Simulation summary

Compound, Symmetry, Case, Theory, Density of states within about 0.2 eV of the Fermi level [states/eV per atom]
La2Rh3Ge, R-3m, at the lattice parameters of Y2Rh3Ge, OFR2, 0.488